CoPd (No. 166) was studied in DFT (r2SCAN), where its magnitude of e²qQ/h at the Pd site equals 68.7 MHz and its Pd NQR frequency ν_NQR (highest line) equals 20.6 MHz.